DFT results

r2SCAN meta-GGA run on α-quartz germanium(IV) oxide, interstitial Ar (remark: the guest may have taken a host atom's site) finished: d_min(Ar–Ge), q = +2 = 2.83 Å